Ge at the Σ17 (410)[001] symmetric tilt grain boundary in fcc Cu, substituting for Cu 2.2 Å from the boundary plane, one solute atom per 0.79 nm²
functional: DFT (r2SCAN)
remark: this method missed its lab check
segregation energy relative to a substitutional site in bulk Cu (negative = favorable segregation): -0.16 eV